Simulation summary

orthorhombic CuHg₂GaSe₄ in Fmm2 was studied in PBEsol, where its volume equals 25.0 Å³ per atom.
The point defect V_In× (next to 4 As) in monoclinic In₄Ga₂PAs₅ in C2 (simulation box of 36 atoms) was studied in r2SCAN, where its mean outward shift of the defect site's first shell of neighbours equals -0.273 Å and its largest shift of a host atom equals 0.350 Å.
Within HLE17, the (112̄0) surface of trigonal CsKCd₂P₂ in P3̄m1 (8.8 Å thick film) is found to have a theoretical smallest direct gap of 1.422 eV.
Within r2SCAN, the point defect Hf_Sc (site 2 of 4) in tetragonal Sc₉ZrIn₂ in P4/mmm (with 11.1% hafnium) is found to have a density of states within about 0.4 eV of the Fermi level of 1.218 states/eV per atom.
A neutral W vacancy (site 3 of 4) in W7MoN8 in P2 (32-atom cell, from the pure elements) was studied in PET-MAD-S 1.6 (machine-learned potential), where its formation energy equals -2.61 eV.
An atomically thin sheet of GaAlSe₂ was studied in WC (remark: doubtful), where its electron affinity equals 3.53 eV.
Ca substituting for Na in elpasolite Cs2NaLaCl6 in Fm-3m (1 in 4) was studied in PBEsol, where its substitution energy equals 0.37 eV.
The (110) surface of rock-salt InAs (4.0 Å thick film) was studied in r2SCAN+SOC, where its density of states within about 0.2 eV of the Fermi level equals 0.307 states/eV per atom.